Within r2SCAN meta-GGA, W incorporated on the Ti sublattice (W_Ti) in rutile titania [#136] (charge state +2) (remark: such values missed their lab check, which had only other elements) is found to have a ΔEB(Ti 2p) relative to the perfect crystal (initial state, mean of 2 atoms 3.0 Å from the defect centre) of 0.06 eV.
A vacancy on the O sublattice (V_O) in antiferrodistortive STO (charge +2, on the O site with 2 Ti at 1.96 Å and 4 Sr at 2.76 Å) was studied in r2SCAN meta-GGA (remark: such values missed their lab check, which had only other elements), where its ΔEB(Ti 2p) relative to the perfect crystal (initial state, mean of 2 atoms 2.1 Å from the defect centre) equals -0.37 eV, its ΔEB(Sr 3d) relative to the perfect crystal (initial state, mean of 2 atoms 2.8 Å from the defect centre) equals -0.18 eV and its ΔEB(Sr 3d) relative to the perfect crystal (initial state, mean of 2 atoms 2.9 Å from the defect centre) equals -0.20 eV.